Calculated properties

- Zn$_{2}$MgSeTe$_{2}$ [P3m1]: PBEsol+D3(BJ) hole mass (harmonic mean over directions) 0.247 m_e
- C$_{6}$H$_{15}$N$_{3}$O$_{7}$ [P2$_{1}$]: r2SCAN+D3(BJ) lowest optical phonon at the zone centre (negative if imaginary) 47.61 cm⁻¹
- CuAgS$_{2}$ [P2$_{1}$/c]: HSE06 calculated band gap 0.00 eV
- dipotassium peroxide [Cmce], uniaxially strained by +0.75% along [100]: B1WC calculated band gap 3.83 eV